Q: What does PET-MAD-S 1.6+D3(BJ) (machine-learned potential) give for Mg2SnSiN4 in P2221, no. 17?
A: The Voigt–Reuss–Hill shear modulus is 84.96 GPa, the Hill-averaged Young's modulus is 215.2 GPa and the ν_VRH is 0.267.

Task: estimate the PBEsol+D3(BJ) result for a neutral Pb antisite on the Se site (site 2 of 3) in Na2PbGeSe4 in Cm, no. 8 (32-atom cell, from the pure elements) (remark: doubtful: it includes the strain energy of another functional's geometry).
Answer: ΔE_f 2.06 eV

Task: estimate the DFT (r2SCAN) result for Sb replacing Ge (site 1 of 4) in Ni6PtGe4 in P3m1, no. 156 (1 in 12).
Answer: DOS within ~0.4 eV of E_F 0.465 states/eV per atom

Task: estimate the DFT (r2SCAN) result for Co replacing Ir in Y3Ir2Pd in Cmmm, no. 65 (12.5% Co).
Answer: DOS within ~0.4 eV of E_F 0.447 states/eV per atom, DOS spin polarization near E_F -0.96 %, net magnetic moment of the simulation cell (spin only) 1.077 Bohr magnetons and maximum spin magnetic moment on a single atom 1.648 Bohr magnetons